Q: What does r²SCAN on HSE06 geometries give for Ca on Ga's site next to Mg on Ga's site in wurtzite GaN (P63mc) (charge -1, spin 1/2, about Cs symmetry, nucleus: Ga with 4 N at 1.93 to 1.95 Å, 4.65 Å from the atom with the most spin, mean of 2 alike) (remark: the isotropic part lacks core polarization; in a test radical the isotropic part was over 25% off the all-electron value)?
A: The gallium-69 contact hyperfine constant is -3.11 MHz and the b(⁶⁹Ga) (axial hf term, A∥ = a + 2b) is 2.79 MHz.